## π-SnSe (space group P213)
r2SCAN results
density: 5.67 g/cm³
energy above competing phases: 12 meV/atom
cohesive energy: 3.34 eV/atom
observed: SnSe (Pnma): cohesive energy 619 kJ/mol (heats of formation); SnSe (orthorhombic distorted rock salt, Pnma): density 6.18 g/cm³ (300 K)

## hexagonal ordered Ba0.5Sr1.5ScGaO5 (space group P-62c)
r2SCAN results
density: 4.67 g/cm³
energy above competing phases: 38 meV/atom
cohesive energy: 5.78 eV/atom